First-principles data

## Eu6Al22Sn (Fm-3m)
PBE+U results
maximum atom-resolved spin moment: 6.750 μB

## cadmium manganese titanium oxide CdMnTi$_{2}$O$_{6}$ (R3, no. 146), biaxially strained by +1.5% in the (0001) plane
DFT (r2SCAN) results
maximum atom-resolved spin moment: 4.481 μB